Calculated properties

| Compound | Space group | System | Method | Theoretical lowest direct bandgap [eV] |
|---|---|---|---|---|
| AlBN2 | P3m1 | +2.4% uniaxial deformation along [0001] | GW (G0W0 from PBE) | 6.124 |
| SO3 | R-3c | - | PBE0@PBE | 3.774 |